* Ta2Ag (Fmmm, #69): MACE-MPA-0 (machine-learned potential) lowest zone-center optical phonon frequency (negative if imaginary) 61.90 cm-1
* CdSnSi2O7 (C2, #5): M08-SO computed minimum direct band gap 8.123 eV, median optical excitation energy 16.60 eV
* Ti2RuC (P63/mmc, #194): HSE06 atomic volume 12.4 Å³/atom
* CoFeBi2O8 (Cmmm, #65), under 1.5 GPa pressure: r²SCAN unit-cell edge length a 6.495 Å, cell parameter along the b axis 6.511 Å, c-axis lattice parameter 6.556 Å, ρ 7.915 g/cm^3, average distance from each atom to its closest neighbor 1.923 Å, shortest bond length from Co to its first coordination sphere 1.866 Å